First-principles data

Compound & Symmetry & Theory & Remark & Nb3S–Nb3Se mixing energy (Pm-3n endmembers as reference) [meV/atom] \\
\hline
Nb12S3Se & Fm-3 & r2SCAN meta-GGA & doubtful: the cell and its end members may not have kept one structure & 3.274 \\
Nb6SSe & Pm-3 & HSE06 hybrid DFT & doubtful: it includes the strain energy of another functional's geometry & 6.887 \\